According to r²SCAN+rVV10, the (1 0 0) Bi$_2$TlCl$_7$ surface (space group P-1, no. 2) (terminated by Cl over Tl (out of TlCl) and Cl) has an empty surface state depth below E$_C$ of 0.14 eV and an average surface stress (f$_{xx}$ + f$_{yy}$)/2 (positive in tension) of -0.1 N/m.
At the hybrid DFT (HSE06) level, Te on the Hg site in Zn$_2$HgTe$_3$ (space group Cc, no. 9) (remark: further charges may be stable) shows a (2+/1+) CTL above the VBM of 0.10 eV, a (2+/1+) CTL below the CBM of 1.34 eV, a (1+/0) CTL above the VBM of 0.36 eV, a (1+/0) CTL below the CBM of 1.08 eV, a (0/2-) CTL above the VBM of 1.23 eV and a (0/2-) CTL below the CBM of 0.21 eV.
According to r²SCAN+rVV10, a random mixed crystal of Zr$_{0.852}$Te$_{0.148}$Se$_2$ (space group P-3m1, no. 164) has a mixing enthalpy of 6.9 meV per atom, a mixing enthalpy interaction parameter of 0.163 eV per shared site, a crystallographic density D$_x$ of 5.42 g/cm³ and a relative excess volume V^E/V$_{Vegard}$ of 0.5 %.
According to hybrid DFT (HSE06), the (1 0 0) HgSrGeSe$_4$ surface (space group Ama2, no. 40) (terminated by a half-occupied layer of Sr over Se, from the bulk band edges) has an electron affinity χ of 2.90 eV.